Calculated properties

SrMg2PtGe [I4mm], (100) surface, 8.8 Å film / r²SCAN+SOC / density of states within about 0.2 eV of the Fermi level: 0.470 states/eV per atom